First-principles data

* Zr$_{4}$NiGa (I422, no. 97): r²SCAN plasma energy 2.77 eV, rms electron group velocity at E$_{F}$ 2.19 ×10⁵ m/s, interconnect figure of merit ρλ 16.2 ×10⁻¹⁶ Ω m², lowest Drude plasma frequency 2.41 eV, largest principal value of ω$_{p}$ 3.38 eV, resistivity–mean free path product along the best axis 12.3 ×10⁻¹⁶ Ω m²
* Na2NdDyS4 (P2/m): r²SCAN electron band mass 0.58 m_e
* ZrAs$_{2}$Te (Pm, no. 6): r2SCAN+rVV10 atomic volume 25.3 Å³ per atom
* manganese antimony telluride (C2/m, no. 12): r2SCAN+rVV10 average atomic basin volume of manganese from Bader analysis 14.1 Å3, average atomic basin volume of antimony from Bader analysis 26.7 Å3, average atomic basin volume of tellurium from Bader analysis 37.7 Å3